Computed values

1. HfMoSi in No. 189: r2SCAN density of states within about 0.2 eV of the Fermi level 0.992 states/eV per atom
2. As2KTa in No. 122: r2SCAN (remark: without LO-TO splitting) top optical phonon 300 cm-1
3. ordered Cd0.5Hg0.5Se in No. 160: B1WC computed band gap 0.33 eV
4. AuGaI4 in I-4: SOGGA computed band gap 1.80 eV
5. Pt5Al in P-62m, on the lattice of Pt5In: r2SCAN (remark: without LO-TO splitting) top optical phonon 166 cm-1
6. BCu4Ni2Ti2 in No. 139: rMS-RPBEl density of states within about 0.2 eV of the Fermi level 1.055 states/eV per atom
7. Cu2Ga2MgZn in No. 164: PET-MAD-S 1.6 (machine-learned potential) elastic constant C44 5.58 GPa, Poisson's ratio (Hill average) 0.398
8. FO4STl3 in No. 215, lattice parameters set to Cs3SO4F values: DSH computed smallest direct gap 5.662 eV
9. AlIn2N4Sc in No. 25: PBEsol hole mass (harmonic mean over directions) 0.520 m_e
10. Ag2CuGeS4 in No. 82: r2SCAN density 4.803 g/cm³, mean distance to the nearest neighbour 2.315 Å, lattice constant a 5.635 Å, lattice constant c 10.45 Å, mean distance from the Cu site to its 4 nearest neighbours 2.271 Å
11. CsGaS2 in C2, on the lattice of CsGaSe2: BLYP computed smallest direct gap 2.791 eV
12. 3R-MoSe2 in No. 160, -3% [11-20] uniaxial strain: LDA lowest optical phonon at the zone centre (negative if imaginary) 171.6 cm⁻¹